Simulation summary

Task: estimate the rev-vdW-DF2//r²SCAN+rVV10 result for the reaction MoCl5 → MoCl4* + Cl* at a full inhibitor layer of 1-hexene (bound by BuCHCH2 → C6H11* + ½ H2; 3.4 per nm²), less one molecule per cell, on bare tungsten(110) (1.48 nm² cell) (remark: not checked against measurements; the inhibitors move aside, over an unknown barrier).
Answer: energy of the adsorbed products relative to the separated reactants -2.42 eV

Task: estimate the RPBE//rev-vdW-DF2 result for the reaction CH3C(O)CHO* + O* → CH3C(O)CO* + OH* on Cu(111) (remark: not checked against measurements).
Answer: reaction energy at infinite separation of the adsorbed species -0.23 eV

Task: estimate the RPBE//rev-vdW-DF2 result for the reaction WO2F* → WOF* + O* on Si-terminated tetragonal WSi2(112) (remark: this method puts whole depositions too far uphill; the surface itself rearranges).
Answer: reaction energy at infinite separation of the adsorbed species 0.13 eV

Task: estimate the HSE06-D3(BJ)//r²SCAN+rVV10 result for the reaction O-H* + Hf(NMe2)4 → O-Hf(NMe2)3* + HNMe2 (Hf(NMe2)4 = tetrakis(dimethylamido)hafnium) at a full inhibitor layer of 1,2,4-triazole (bound by triazole + OH* → C2H2N3* + H2O; 3.4 per nm²), less one molecule per cell, on amorphous SiO2 with 4.1 OH per nm² (1.45 nm² cell) (remark: not checked against measurements; one patch of a glass that a learned potential made; the slab has a lower form).
Answer: energy of the adsorbed products relative to the separated reactants -1.49 eV and reaction energy to the fully separated products, referenced to the separated reactants -1.25 eV